SnAuZr4C2 (P-6m2) / DFT (r2SCAN) / imaginary part of the interband dielectric function at 0.5 eV: 53 / imaginary part of the interband dielectric function at 0.75 eV: 31 / imaginary part of the interband dielectric function at 1 eV: 39 / imaginary part of the interband dielectric function at 1.25 eV: 26 / imaginary part of the interband dielectric function at 1.5 eV: 16 / imaginary part of the interband dielectric function at 2 eV: 16